First-principles data

crystal & case & functional & WF [eV] \\
\hline
CsCl-type RhYb & (111) surface, a half-occupied layer of Rh termination above Yb & r²SCAN & 3.42 \\